Compound & Case & Functional & Remark & Result \\
\hline
α-cristobalite SiO2(101) surface with a single-silanol density of 4.9 nm⁻² & reaction O-SiMe3* + InMe3 → O-InMe2* + SiMe4 (inhibitor's displacement; following O-H* + SiMe3(NMe2) → O-SiMe3* + HNMe2; the grafted Si is bonded to one O of the surface), slab model with a 1.63 nm² lateral cell & RPBE//r2SCAN+rVV10 & not checked against measurements & precursor-state adsorption energy before reaction (negative = bound) 0.14 eV; net reaction energy including product desorption, from separated reactants to separated products -0.09 eV; energy of the adsorbed products relative to the separated reactants, before desorption 0.24 eV; desorption energy of the volatile product -0.33 eV \\
amorphous HfO2 with 6.7 F/nm² & ligand transfer F* + AlH(CH3)2 → H* + AlF(CH3)2, which hands H to a top Hf atom (originally bonded to 5 F and 1 O), periodic surface cell, 1.19 nm² in area & HSE06-D3(BJ)//r2SCAN+rVV10 & not checked against measurements; one patch of a glass that a learned potential made; the surface is metastable, as it has a lower form & adsorption energy of the unreacted molecule (negative = exothermic) -2.11 eV; reaction energy ΔE = E(separated products) − E(separated reactants) 0.22 eV; ΔE from separated reactants to adsorbed products, prior to desorption -1.47 eV; energy to desorb the gaseous product 1.69 eV \\
H-covered Si(001)-2×1 with rebonded SB steps & reaction GeH2(g) + H* → GeH3* (insertion in a surface bond) at a surface Si atom that is rebonded to a step, 4.73 nm² cell & ωB97M-V//r2SCAN+rVV10 with a CCSD(T) cluster correction & not checked against measurements & precursor-state adsorption energy before reaction (negative = bound) -0.86 eV; energy of reaction, from isolated reactants to product -2.09 eV \\
bare GaP (001) slab with a mixed-dimer 2×4 reconstruction & reaction Ga(CH3)3(g) → Ga(CH3)2* + CH3* (dissociative adsorption; Ga(CH3)2 goes to the P atom and CH3 to the Ga atom) at the two atoms of one dimer (bare Ga and bare P), slab model with a 2.36 nm² lateral cell & RPBE//r2SCAN+rVV10 & not checked against measurements & precursor-state adsorption energy before reaction (negative = bound) -0.15 eV; energy of reaction, from isolated reactants to product -0.68 eV \\